Calculated properties

According to PBEsol, Zr2HfTiO8 (space group Immm) ((001) plane strained biaxially by +1.6%, remaining dimensions unchanged) has a mean nearest-neighbour (NN) spacing of 2.039 Å, a shortest bond length from Zr to its first coordination sphere of 2.101 Å and a longest Zr–X distance (X = first-shell neighbor) of 2.117 Å.